{"formula": "Rh2Ge3Te3", "sg": "R-3", "xc": "DFT-r2SCAN", "calculated band gap [eV]": 0.45}
{"formula": "In2TiWB4O6N4", "sg": "P312", "xc": "DFT-HSE06", "calculated band gap [eV]": 2.53}